Simulation summary

| crystal | space group | method | one-dimensional rms displacement of Cs atoms at 298 K [angstrom] | one-dimensional rms displacement of K atoms at 298 K [angstrom] | one-dimensional rms displacement of Sc atoms at 298 K [angstrom] | one-dimensional rms displacement of P atoms at 298 K [angstrom] | one-dimensional rms displacement of O atoms at 298 K [angstrom] |
|---|---|---|---|---|---|---|---|
| CsK2Sc(PO4)2 | P-3m1 | DFT-r2SCAN | 0.116 | 0.127 | 0.074 | 0.072 | 0.119 |